Computed values

Formula  Space group  Theory  ΔHf [eV atom⁻¹]
Cl₂H₂K₃NaO₂  Pm, No. 6  PBEsol  -1.59